MgZnO2 (magnesium zinc oxide) in Pmn2_1, orthorhombic by DFT (PBE) (remark: without LO-TO splitting) → ω_max(Γ) 532 cm⁻¹
HfWO5 (hafnium tungsten oxide) in Pmma, orthorhombic, at a pressure of 2.5 GPa by PET-MAD-S 1.6 (machine-learned potential) → atomic volume 12.4 Å^3/atom
SiO2 in P6222, +4.5% uniaxial strain along [1-100], other dimensions held by DFT (PBE) → calculated E_gap 5.58 eV; vs measured: unstrained SiO2 (phase not stated): band gap = 9.0 eV (indirect)
PtGe4 (platinum germanide) in P4/nbm, tetragonal by MACE-MPA-0 (machine-learned potential) → atomic volume 18.6 Å^3/atom
Cr2Tl3SbO6 in C2/m, monoclinic by PBE+U → net spin moment 0.00 Bohr magnetons per atom
Zn2SSe in P-4m2, tetragonal by DFT (PBEsol) → atomic volume 20.7 Å^3/atom
Ta4NBr in P4mm, tetragonal by MACE-MPA-0 (machine-learned potential) → ΔEf -0.32 eV/atom
lutetium sesquiselenide in R-3c, rhombohedral, at the lattice parameters of Lu2S3 by DFT (PBEsol) → CBM effective mass 0.54 m0
molybdenum(III) chloride, atomically thin sheet, +3.6% equibiaxial in-plane strain by HSE06@PBE → calculated E_gap 0.64 eV
Rb6GaAlO6 (rubidium gallium aluminum oxide) in Cm, monoclinic, (001)-plane biaxial strain: -3.6% by PBE+D3 → CBM effective mass 0.37 m0
Ti2Si2S4TeSe3, atomically thin sheet by HSE06 hybrid DFT → calculated E_gap 0.00 eV
SnSiO4 in P2_1/c, monoclinic by rigid-ion Morse (force field) → atomic volume 10.1 Å^3/atom
Mo4SSeTe6 in Pm, monoclinic by PBE+D3(BJ) (remark: doubtful) → CBM effective mass 0.53 m0
Co2MoVP4 (cobalt molybdenum vanadium phosphide) in P-6m2, hexagonal by MACE-MPA-0 (machine-learned potential) (remark: without LO-TO splitting) → ω_max(Γ) 354 cm⁻¹
BaSrPb2O6 (barium strontium lead oxide) in P4/mmm, tetragonal by MACE-MPA-0 (machine-learned potential) → atomic volume 16.1 Å^3/atom
δ-titanium mononitride by DFT-LDA → average DOS within approximately ±0.2 eV of the Fermi level 0.406 states/eV per atom, average vF 7.255 10⁵ m/s